Calculated properties

HSE06@PBE run on trigonal MgCd2ZnS4 (space group P3m1), uniaxially strained by -2.4% along [11-20] finished: calculated band gap = 2.6 eV
DFT (LDA) run on monoclinic ordered Ga1.5Al0.5O3 (space group Cm), +2% [010] uniaxial strain, lateral dimensions fixed finished: mean electron mass = 0.27 electron masses
r²SCAN+rVV10 run on rhombohedral Li2SbVO6 (space group R-3) finished: mean electron mass = 1.36 electron masses
GFN1-xTB (tight binding) run on cubic ordered Ge0.125Si0.875 (space group P-43m) finished: volume = 22 Å³ per atom